Computed values

Our DFT code (r²SCAN) predicts that WSe2 (dopant: Nb, doping density: 10^20.6/cm³, growth: 1025 °C at anion share 0.6) has a log₁₀ of the valence-band hole concentration in cm⁻³ of 20.60, an acceptor ionization energy E_A of 0.0823 eV, a log₁₀ of the solute saturation concentration in cm⁻³ of 21.03 and a thermodynamic supersaturation of -0.282 eV.

DFT-HSE06 predicts that GeO (Pnma) has a calculated E_g^dir of 2.36 eV.

DFT-PBE gives BaLaS2 (R-3m) a volume of 28.7 Å³ per atom.

r²SCAN+rVV10 gives PaHfTc2 (Fm-3m) an E_f of -0.38 eV per atom.

DFT-r2SCAN predicts that the (001) surface of ScZr2Si4Te2 (I4/mmm) has a work function of 4.80 eV.

DFT-r2SCAN gives Nb8AsSe (P21/m) (element: As) an electric field gradient V_zz at the As site of 3.73 10²¹ V/m², an EFG asymmetry parameter η at As of 0.06, a ⁷⁵As quadrupolar coupling constant C_Q of 28.0 MHz and a nuclear quadrupole resonance frequency of arsenic-75 of 14.0 MHz.

r²SCAN+rVV10 gives LiTiBi (P4/nmm) a crystallographic density D_x of 6.71 g/cc, a signed distance to the hull of all other phases (positive above) of 36 meV per atom, an E_coh of 3.41 eV per atom and a D(E_F) of 0.28 per eV per atom.

VASP (PBEsol with hybrid band edges) gives cubic GaN, doped with 10^16 cm⁻³ Mg, grown at 850 °C with anion share 0.9 and 10^0 bar of hydrogen, annealed at 610 °C (remark: hydrogen from H2 or its compound with the anion, whichever gives it the lower chemical potential) an acceptor ionization energy E_A of 0.127 eV.

DFT-r2SCAN gives Ca2CuSi2 (Cmcm) a volume of 21.7 Å³ per atom.

DFT-r2SCAN gives In(SeO4)(OH) (P-1) a self-trapping energy E_ST of a hole of 1.09 eV and a hole polaron level depth (ε_pol − E_VBM) of 2.47 eV.

optB86b-vdW predicts that HgSb2O6 (P-31m) has a crystallographic density D_x of 7.39 g/cc and a signed distance to the hull of all other phases (positive above) of -14 meV per atom.

DFT-PBE predicts that Cr2B (I4/mcm) has a crystallographic density D_x of 6.77 g/cc, a signed distance to the hull of all other phases (positive above) of -1 meV per atom, an E_coh of 5.21 eV per atom and a D(E_F) of 0.88 per eV per atom. As measured, it has a density of 6.53 g/cm³ (CuAl2 type, theoretical (X-ray) density).